| Crystal | System | Theory | Remark | Bond dissociation energy at 0 K [eV] |
|---|---|---|---|---|
| gas-phase dissociation LiMe → Li + CH3 | - | ωB97M-V//ωB97X-D3(BJ) | not checked against measurements | 2.12 |
| gas-phase dissociation LaCl3(NCMe) → LaCl3 + MeCN | NCMe: acetonitrile | ωB97M-V//ωB97X-D3(BJ) | not checked against measurements | 1.15 |